CaH5B (Pmn21), V_H defect
functional: r2SCAN, against HSE06's band edges
donor ionization energy ΔED from the conduction band edge: 2.33 eV
acceptor ionization energy: 3.53 eV
energy separation between the deepest defect level and the nearest band edge: 2.33 eV